HfMoB4 (P6/mmm); DFT (LDA); volume 8.9 Å³ per atom
cubic copper(I) tetracyanoborate (No. 215), -0.8% biaxial strain in the (001) plane; DFT-r2SCAN; volume 15.6 Å³ per atom
monoclinic ordered In2Se2.5S0.5 (No. 8), +2.4% uniaxial strain along [010]; DFT (LDA); volume 24.0 Å³ per atom
SnCd4S2Te3 (R3m); DFT-HSE06; volume 32.6 Å³ per atom